Computed values

Mg$_{5}$Ga$_{6}$O$_{14}$ (P$\bar{1}$)
functional: r²SCAN
calculated E$_{g}$: 3.7 eV